compound & space group & functional & result \\
\hline
Ga2SrZn2 & I4/mmm & r²SCAN & stiffness matrix element C11 108 GPa; stiffness matrix element C12 15.8 GPa; stiffness matrix element C13 45.7 GPa; stiffness matrix element C33 96.5 GPa; stiffness matrix element C44 40.4 GPa; stiffness matrix element C66 33.1 GPa \\
CGe2Ru2Y2 & C2/m & r²SCAN & electric field gradient (EFG) Vzz at yttrium nuclei 2.45 ×10²¹ V/m²; EFG asymmetry (Y) 0.20; electric field gradient (EFG) Vzz at ruthenium nuclei 2.31 ×10²¹ V/m²; EFG asymmetry (Ru) 0.43; unsigned quadrupole coupling constant (QCC) of Ru 25.7 MHz; highest ν_NQR(Ru) 7.45 MHz \\
Al4CeIrSi2 & P4/mmm & r²SCAN & ρ × λ (worst axis) 45.6 ×10⁻¹⁶ Ω m² \\
Sc4Ni2C5 & Pmm2 & r²SCAN & ρ × λ (worst axis) 175 ×10⁻¹⁶ Ω m² \\